First-principles data

Q: What does r2SCAN give for Ca2Au4SnGe3 (P-4m2)?
A: The density is 9.35 g cm⁻³.

Q: What does r2SCAN+rVV10 give for ZrMo2O8 (P-3m1)?
A: The density is 4.07 g cm⁻³.
In the lab, ZrMo2O8 (monoclinic, C2/c) shows a density of 4.771 g/cm³ (powder, X-ray density, X-ray diffraction).

Task: estimate the r2SCAN result for Bi6CrO12 (R-3) (remark: elastically unstable).
Answer: density 8.92 g cm⁻³

Task: estimate the r2SCAN result for DyCo2In (Pmma).
Answer: density 9.12 g cm⁻³

Task: estimate the r2SCAN result for MgTi2C (R-3m) (remark: elastically unstable).
Answer: density 3.57 g cm⁻³

Q: What does r2SCAN give for LaTiO2N (Imma)?
A: The density is 6.32 g cm⁻³.

Q: What does r2SCAN give for ScPO4 (P6422)?
A: The density is 2.17 g cm⁻³.
Experiment gives ScPO4 (tetragonal, I41/amd) a density of 3.7 g/cm³.

Task: estimate the r2SCAN result for TiFe4Al3 (P4/mmm).
Answer: density 5.94 g cm⁻³